PBEsol on r2SCAN+rVV10 geometries run on gallium-doped TiO2 in the rutile phase (3 Ga replacing Ti, 1 Ga interstitial, 12-f.u. cell), most stable configuration found, cell and ions fully relaxed, P1 symmetry, ideal rutile axes (a ≤ b) (remark: this method missed its lab check; the rutile cell can't hold a distortion that may lower it) finished: clamped-ion permittivity ε∞,a = 5.97, bb component of the electronic dielectric tensor = 5.97, optical-frequency dielectric constant for E ∥ c = 6.96
DFT (LDA) run on rutile TiO2 with 1 Mg for Ti and 1 interstitial Mg in 8 formula units, lowest arrangement found, stress-free, space group P1, the ideal rutile cell's axes a ≤ b (remark: the same calculation in PBEsol on the r2SCAN+rVV10 structure missed its lab check) finished: clamped-ion permittivity ε∞,a = 5.33, bb component of the electronic dielectric tensor = 5.19, optical-frequency dielectric constant for E ∥ c = 6.27
DFT (PBEsol) run on perovskite BaSnO3, (001) film at -3% biaxial strain, space group I4/mcm, pseudocubic axes a ≤ b (remark: the same calculation in PBEsol on the r2SCAN+rVV10 structure missed its lab check) finished: clamped-ion permittivity ε∞,a = 4.78, bb component of the electronic dielectric tensor = 4.78, optical-frequency dielectric constant for E ∥ c = 4.91
DFT (LDA) run on 8-formula-unit anatase TiO2 cell containing 2 Sc_Ti and 1 oxygen vacancy (V_O), stress-free P1 structure, lowest-energy arrangement identified, parent anatase axes, a ≤ b (remark: the same calculation in PBEsol on the r2SCAN+rVV10 structure missed its lab check; the anatase cell is probably only metastable; the anatase cell is partly reconstructed) finished: clamped-ion permittivity ε∞,a = 5.63, bb component of the electronic dielectric tensor = 5.44, optical-frequency dielectric constant for E ∥ c = 5.65
PBEsol on r2SCAN+rVV10 geometries run on BiAlO3 (perovskite), space group R3c, zero stress, pseudocubic axes with a ≤ b ≤ c (remark: this method missed its lab check) finished: clamped-ion permittivity ε∞,a = 6.16, bb component of the electronic dielectric tensor = 6.16, optical-frequency dielectric constant for E ∥ c = 6.15
PBEsol on r2SCAN+rVV10 geometries run on rutile TiO2, (110) film at +3% biaxial strain, space group Ima2, the ideal rutile cell's axes a ≤ b (remark: this method missed its lab check) finished: clamped-ion permittivity ε∞,a = 6.90, bb component of the electronic dielectric tensor = 6.90, optical-frequency dielectric constant for E ∥ c = 8.28
DFT (PBEsol) run on anatase-type TiO2 with Ge occupying 7 of the Ti sites in 8 formula units, stress-free P-42m structure, one SQS configuration, indexed on the ideal anatase cell with a ≤ b (remark: the same calculation in PBEsol on the r2SCAN+rVV10 structure missed its lab check) finished: clamped-ion permittivity ε∞,a = 4.32, bb component of the electronic dielectric tensor = 4.32, optical-frequency dielectric constant for E ∥ c = 4.38
PBEsol on r2SCAN+rVV10 geometries run on perovskite SrTiO3 with 1 La for Sr and 1 Al for Ti in 4 formula units, lowest arrangement found, (001) film at -1% biaxial strain, space group P2, pseudocubic axes a ≤ b (remark: this method missed its lab check; for one orientation of the dopants) finished: clamped-ion permittivity ε∞,a = 5.66, bb component of the electronic dielectric tensor = 5.79, optical-frequency dielectric constant for E ∥ c = 5.70
DFT (LDA) run on perovskite NdAlO3, stress-free, space group R-3c, pseudocubic axes a ≤ b ≤ c (remark: the same calculation in PBEsol on the r2SCAN+rVV10 structure missed its lab check; functionals give different space groups) finished: clamped-ion permittivity ε∞,a = 4.57, bb component of the electronic dielectric tensor = 4.57, optical-frequency dielectric constant for E ∥ c = 4.57
PBEsol on r2SCAN+rVV10 geometries run on rutile TiO2 with 1 Ga for Ti and 1 interstitial H in 16 formula units, lowest arrangement found, stress-free, space group P1, the ideal rutile cell's axes a ≤ b (remark: this method missed its lab check; the rutile cell can't hold a distortion that may lower it) finished: clamped-ion permittivity ε∞,a = 6.86, bb component of the electronic dielectric tensor = 6.93, optical-frequency dielectric constant for E ∥ c = 8.24
DFT (LDA) run on (Ba + F)-doped rutile TiO2 (16-f.u. cell, 1 Ti replaced with Ba, 2 O replaced with F), most stable configuration found, cell and ions fully relaxed, P1 symmetry, ideal rutile axes (a ≤ b) (remark: the same calculation in PBEsol on the r2SCAN+rVV10 structure missed its lab check; the rutile cell is partly reconstructed; the rutile cell can't hold a distortion that may lower it) finished: clamped-ion permittivity ε∞,a = 6.60, bb component of the electronic dielectric tensor = 6.57, optical-frequency dielectric constant for E ∥ c = 7.61
PBEsol on r2SCAN+rVV10 geometries run on Ruddlesden–Popper (RP) compound Sr2TiO4, sp. gr. I4/mmm, zero external stress, indexed on the ideal Ruddlesden-Popper cell, b ≥ a (remark: this method missed its lab check) finished: clamped-ion permittivity ε∞,a = 5.14, bb component of the electronic dielectric tensor = 5.14, optical-frequency dielectric constant for E ∥ c = 4.82
PBEsol on r2SCAN+rVV10 geometries run on anatase TiO2 with 1 Y for Ti and 1 F for O in 8 formula units, lowest arrangement found, stress-free, space group Cm, the ideal anatase cell's axes a ≤ b (remark: this method missed its lab check; functionals give different space groups) finished: clamped-ion permittivity ε∞,a = 5.75, bb component of the electronic dielectric tensor = 6.25, optical-frequency dielectric constant for E ∥ c = 5.65
DFT (LDA) run on anatase TiO2 with 1 S for O in 8 formula units, stress-free, space group Cm, the ideal anatase cell's axes a ≤ b (remark: the same calculation in PBEsol on the r2SCAN+rVV10 structure missed its lab check; functionals give different space groups) finished: clamped-ion permittivity ε∞,a = 7.01, bb component of the electronic dielectric tensor = 7.82, optical-frequency dielectric constant for E ∥ c = 6.85
PBEsol on r2SCAN+rVV10 geometries run on perovskite SrTiO3 with 1 Hf for Ti in 4 formula units, stress-free, space group P1, pseudocubic axes a ≤ b ≤ c (remark: this method missed its lab check; its symmetry isn't settled) finished: clamped-ion permittivity ε∞,a = 5.65, bb component of the electronic dielectric tensor = 5.65, optical-frequency dielectric constant for E ∥ c = 5.50
DFT (LDA) run on germanium-alloyed rutile TiO2 containing 1 Ge in place of Ti per 8 formula units, epitaxial (001) film, +2% misfit strain, C2/m phase, ideal rutile frame with a ≤ b (remark: the same calculation in PBEsol on the r2SCAN+rVV10 structure missed its lab check) finished: clamped-ion permittivity ε∞,a = 6.64, bb component of the electronic dielectric tensor = 6.64, optical-frequency dielectric constant for E ∥ c = 8.22
DFT (LDA) run on anatase TiO2 with 1 Sr for Ti and 2 F for O in 8 formula units, lowest arrangement found, stress-free, space group P-42m, the ideal anatase cell's axes a ≤ b (remark: the same calculation in PBEsol on the r2SCAN+rVV10 structure missed its lab check) finished: clamped-ion permittivity ε∞,a = 5.58, bb component of the electronic dielectric tensor = 5.58, optical-frequency dielectric constant for E ∥ c = 5.29
PBEsol on r2SCAN+rVV10 geometries run on Sc/W co-substituted anatase TiO2 with 2 Sc and 1 W on the Ti sublattice per 8 f.u., configuration: lowest energy found, stress: zero, space group: Cm, axes: ideal anatase with a ≤ b (remark: this method missed its lab check) finished: clamped-ion permittivity ε∞,a = 6.09, bb component of the electronic dielectric tensor = 5.94, optical-frequency dielectric constant for E ∥ c = 5.55
DFT (PBEsol) run on Ruddlesden–Popper (RP) compound Ca3Ti2O7, SG Cmc21, stress = 0, ideal RP axes a ≤ b (remark: the same calculation in PBEsol on the r2SCAN+rVV10 structure missed its lab check) finished: clamped-ion permittivity ε∞,a = 5.47, bb component of the electronic dielectric tensor = 5.47, optical-frequency dielectric constant for E ∥ c = 5.23
PBEsol on r2SCAN+rVV10 geometries run on Sr3Ti2O7 in the Ruddlesden-Popper structure with 1 substitutional Ca on the Sr sublattice per 2-formula-unit cell, stress-free, space group P1, the ideal Ruddlesden-Popper cell's axes a ≤ b (remark: this method missed its lab check) finished: clamped-ion permittivity ε∞,a = 5.53, bb component of the electronic dielectric tensor = 5.53, optical-frequency dielectric constant for E ∥ c = 5.27
PBEsol on r2SCAN+rVV10 geometries run on rutile TiO2 with 2 Al for Ti and 1 O vacancy in 8 formula units, lowest arrangement found, (110) film clamped to the lattice of IrO2, space group Cm, the ideal rutile cell's axes a ≤ b (remark: this method missed its lab check) finished: clamped-ion permittivity ε∞,a = 5.71, bb component of the electronic dielectric tensor = 5.71, optical-frequency dielectric constant for E ∥ c = 6.10
DFT (LDA) run on perovskite SrHfO3 supercell of 8 formula units with 1 Hf replaced by Y and another 1 by Ta, most favorable arrangement found, cell and ions relaxed, space group P-1, referred to pseudo-cubic axes a ≤ b ≤ c (remark: the same calculation in PBEsol on the r2SCAN+rVV10 structure missed its lab check) finished: clamped-ion permittivity ε∞,a = 4.46, bb component of the electronic dielectric tensor = 4.49, optical-frequency dielectric constant for E ∥ c = 4.50
DFT (LDA) run on perovskite SrTiO3 with 1 Ba for Sr in 4 formula units, (111) film at 0% biaxial strain, space group Pm, pseudocubic axes a ≤ b ≤ c (remark: the same calculation in PBEsol on the r2SCAN+rVV10 structure missed its lab check; for one orientation of the dopants; its symmetry isn't settled) finished: clamped-ion permittivity ε∞,a = 6.36, bb component of the electronic dielectric tensor = 6.31, optical-frequency dielectric constant for E ∥ c = 6.31
PBEsol on r2SCAN+rVV10 geometries run on SrZrO3 (perovskite), (001)-oriented film under -1% biaxial strain, space group P21/m, pseudocubic setting with a ≤ b (remark: this method missed its lab check) finished: clamped-ion permittivity ε∞,a = 4.67, bb component of the electronic dielectric tensor = 4.65, optical-frequency dielectric constant for E ∥ c = 4.68
DFT (LDA) run on BaTiO3 perovskite with 2 Y on Ti sites and 1 oxygen vacancy per 8 f.u., lowest-energy config. found, stress = 0, SG P1, pseudocubic a ≤ b ≤ c (remark: the same calculation in PBEsol on the r2SCAN+rVV10 structure missed its lab check) finished: clamped-ion permittivity ε∞,a = 5.22, bb component of the electronic dielectric tensor = 5.22, optical-frequency dielectric constant for E ∥ c = 5.06
PBEsol on r2SCAN+rVV10 geometries run on rock-salt MgO with 2 Ca for Mg in 16 formula units, one quasi-random cell, stress-free, space group Fmmm, pseudocubic axes a ≤ b ≤ c (remark: this method missed its lab check) finished: clamped-ion permittivity ε∞,a = 3.32, bb component of the electronic dielectric tensor = 3.32, optical-frequency dielectric constant for E ∥ c = 3.31
PBEsol on r2SCAN+rVV10 geometries run on Ba-substituted perovskite SrTiO3 (3 Ba on Sr sites per 4 formula units), lowest arrangement found, (111) film at -2% biaxial strain, space group Pm, pseudocubic axes a ≤ b ≤ c (remark: this method missed its lab check; for one orientation of the dopants) finished: clamped-ion permittivity ε∞,a = 6.27, bb component of the electronic dielectric tensor = 6.24, optical-frequency dielectric constant for E ∥ c = 6.24
DFT (PBEsol) run on Sr3Ti2O7 in the Ruddlesden-Popper structure with 2 substitutional Zr on the Ti sublattice per 2-formula-unit cell, lowest arrangement found, stress-free, space group P21, the ideal Ruddlesden-Popper cell's axes a ≤ b (remark: the same calculation in PBEsol on the r2SCAN+rVV10 structure missed its lab check) finished: clamped-ion permittivity ε∞,a = 4.88, bb component of the electronic dielectric tensor = 4.88, optical-frequency dielectric constant for E ∥ c = 4.76
DFT (LDA) run on Sr2TiO4 in the Ruddlesden-Popper structure with 1 substitutional Hf on the Ti sublattice per 4-formula-unit cell, sp. gr. P4/m, zero external stress, indexed on the ideal Ruddlesden-Popper cell, b ≥ a (remark: the same calculation in PBEsol on the r2SCAN+rVV10 structure missed its lab check) finished: clamped-ion permittivity ε∞,a = 4.85, bb component of the electronic dielectric tensor = 4.85, optical-frequency dielectric constant for E ∥ c = 4.68
DFT (LDA) run on Ruddlesden–Popper (RP) compound Sr4Ti3O10, (001) film at 0% biaxial strain, space group Cmce, the ideal Ruddlesden-Popper cell's axes a ≤ b (remark: the same calculation in PBEsol on the r2SCAN+rVV10 structure missed its lab check) finished: clamped-ion permittivity ε∞,a = 5.76, bb component of the electronic dielectric tensor = 5.76, optical-frequency dielectric constant for E ∥ c = 5.53
DFT (PBEsol) run on SrTiO3–SrZrO3 perovskite superlattice with (111) orientation, 2 and 2 cation planes in turn, stress-free, space group Pc, pseudocubic axes a ≤ b ≤ c (remark: the same calculation in PBEsol on the r2SCAN+rVV10 structure missed its lab check) finished: clamped-ion permittivity ε∞,a = 5.37, bb component of the electronic dielectric tensor = 5.40, optical-frequency dielectric constant for E ∥ c = 5.40
PBEsol on r2SCAN+rVV10 geometries run on Ruddlesden–Popper (RP) compound Ca2TiO4, Pbca phase, (001) film at a biaxial misfit strain of 0%, ideal RP parent-cell axes with a ≤ b (remark: this method missed its lab check) finished: clamped-ion permittivity ε∞,a = 5.15, bb component of the electronic dielectric tensor = 5.15, optical-frequency dielectric constant for E ∥ c = 4.84